TiTa2Al (P4/mmm) by r²SCAN -> mean Bader basin volume (Ti) 11.4 Å³, mean Bader basin volume (Ta) 20.5 Å³, mean Bader basin volume (Al) 15.9 Å³
tetragonal Mn₂CoZnN (P4/mmm) by r²SCAN -> site moments (Mn) 3.07 μB, site moments (Co) 1.32 μB, site moments (Zn) -0.15 μB, site moments (N) -0.04 μB
rhombohedral LaPt₄Zn₂Al (R3̄m) by r²SCAN -> quadrupole coupling size (Zn) 14.5 MHz, highest NQR line (Zn) 4.36 MHz, field gradient Vzz (Al) -0.32 ×10²¹ V/m², field gradient's asymmetry (Al) 0.00, quadrupole coupling size (Al) 1.12 MHz, highest NQR line (Al) 0.337 MHz
triclinic Na₃Ni₃AsO₈ (P1̄) by HSE06 -> calculated band gap 1.62 eV
orthorhombic LuAl (Pbcm) by r²SCAN -> states at the Fermi level 0.71 per eV per atom
rhombohedral SrCa₂(PO₄)₂ (R3̄m) by r²SCAN -> electron mass (in the ab plane) 1.8 m_e, electron mass (along c) 1.4 m_e
MgAg6Zn12 (R-3m) by r²SCAN -> reflectance (450 nm) 76 %, reflectance (550 nm) 71 %, reflectance (633 nm) 70 %, reflectance (650 nm) 70 %
orthorhombic ZrPd₆In₅ (Immm) by r²SCAN -> formation energy -0.61 eV/atom